First-principles data

tantalum disilicide (space group No. 180), V_Ta–O complex / PBEsol on rescaled r2SCAN geometries (remark: not checked against measurements) / base-10 logarithm of the number of vacancies per host atom needed to bind half of the oxygen atoms at 100 °C: -24.9 / base-10 logarithm of the number of vacancies per host atom needed to bind half of the oxygen atoms at 400 °C: -14.1 / base-10 logarithm of the number of vacancies per host atom needed to bind half of the oxygen atoms at 800 °C: -9.0